DFT (r2SCAN) gives IrSiY(100) (#62) (terminated by 2 Y over Ir) a work function of 3.2 eV. DFT (r2SCAN) gives β-pyrochlore O6Os2Rb(111) (terminated by half a plane of Os over Rb) a work function of 4.7 eV.